## Ca5Au4Zn (P4/mmm)
DFT-r2SCAN results
principal component of the electric field gradient at the zinc site: 1.03 ×10²¹ V/m²
asymmetry parameter η of the Zn EFG tensor: 0.00
Zn quadrupolar coupling constant CQ (absolute value): 3.05 MHz
highest nuclear quadrupole resonance frequency of zinc: 0.914 MHz